First-principles data

Q: What does MACE-MPA-0 (machine-learned potential) give for rutile molybdenum dioxide?
A: The elastic constant C44 is 66.82 GPa and the Poisson's ratio (Hill average) is 0.359.